DFT results

PET-OMat-S (machine-learned potential) run on TiFe2 (C2/m) (remark: not the ground state) finished: ΔE_f = -0.20 eV/atom; vs measured: TiFe2 (hexagonal, P63/mmc): formation enthalpy -87.4 kJ/mol (298 K)